r2SCAN+SOC gives RbHg5Br11 in C2/m an energy separation of the spin-split valence bands of 0.00 meV, a valence-band spin-splitting coefficient α of 0.00 eV Å, a magnitude of the conduction-band spin splitting of 0.00 meV and a conduction-band spin-splitting coefficient α of 0.00 eV Å. r2SCAN+U+rVV10 shifted to the HSE06 gap predicts that B2F8Ni in C2/c, monoclinic has a n∞ of 1.39, a clamped-ion dielectric permittivity ε(∞) of 1.93, a refractive index at 589 nm of 1.39, a long-wavelength birefringence of 0.027, a Δn at 589 nm of 0.029 and a reciprocal dispersive power of 110. r2SCAN+U+rVV10 predicts that O1-nickel dioxide in P-3m1, trigonal has a me* of 0.89 m₀. r2SCAN predicts that ordered Ba0.75Ca0.25Pt2 in R3m, rhombohedral has a plasma energy ħω_p of 3.65 eV, a vF,rms of 4.41 ×10⁵ m/s, a ρλ of 17.4 ×10⁻¹⁶ Ω m², an ωp,min of 3.55 eV, a max. plasma freq. of 3.84 eV and a ρλ product along the best axis of 15.2 ×10⁻¹⁶ Ω m².